r²SCAN predicts that Au3TeSe3Br [R3m] has a volume of 28.3 Å³ per atom.